Computed values

Q: What does PBEsol on r2SCAN geometries give for Y diffusing by the vacancy mechanism in ZrC [Fm$\bar{3}$m, No. 225] (substitutional on the Zr site, paired with V_Zr) (remark: not checked against measurements)?
A: The vacancy–solute binding energy, positive for attraction is 0.63 eV.

Q: What does r²SCAN give for H_i at the Al$_3$Sc(111)/w-AlN(000$\bar{1}$) (N-terminated) commensurate interface (one solute per 1.16 nm² of interface, lattice-matched at 4:13 surface cells with a 13.9° twist, mismatch strain of 3.2% and 3.2% taken up by AlN) (remark: not checked against measurements; an idealized interface, with no sites tried inside the AlN)?
A: The E$_{seg}$,min (bulk interstitial reference in Al$_3$Sc, negative = bound) is -1.03 eV.